DFT results

Crystal & System & Method & Remark & Result \\
\hline
Ir interstitial in a-HfAl$_{2}$O$_{5}$ & mean over cells' lowest sites & PBEsol on r2SCAN geometries & not checked against measurements; a learned potential made the glass & charge-state transition level (2+/3+) referenced to the VBM 0.75 eV; charge-state transition level (+/2+) referenced to the VBM 1.32 eV; charge-state transition level (−/+) referenced to the VBM 2.76 eV \\
hydroxylated monoclinic ZrO$_{2}$(001) surface (7.5 bridging OH/nm²) & C atom (in C4H10AlO; bonded to H, O and 2 C) of the adsorbed product of the step O-H* + AlMe2(OiPr) → O-AlMe(OiPr)* + CH4, coverage 0.93 per nm² & PBEsol ΔSCF on r2SCAN+rVV10 geometries & its lab check passed, but had no case like this; the product may have lower forms & E$_{B}$(C 1s) (adsorbate-free surface E$_{vac}$ = 0, calibrated to one experimental line) 290.98 eV \\